Simulation summary

MgO (Fm3̄m), (B(Mg)–Vac(Mg)) defect complex, charge -1, Cs symmetry, local vibrational mode: the 3rd highest of 4, mainly a stretch of O-B / RPBE at r2SCAN's lattice (remark: its lab check passed, but had no case like this) / harmonic wavenumber ν̃: 811 cm^-1
Si(100)-(2×1):H with one H bonded to each Si of every dimer, band of the C-C stretch of CH bonded to two C (mixed with the bend of CH bonded to two C; the 3rd highest in wavenumber of 4 such; one mode per cell) at the reacting site after the step Si-H* + SiPh(OMe)3 → Si-SiPh(OMe)2* + MeOH, 1.2 nm² cell / r2SCAN+rVV10 (remark: the product may have lower forms) / band position (harmonic approximation): 1325 cm^-1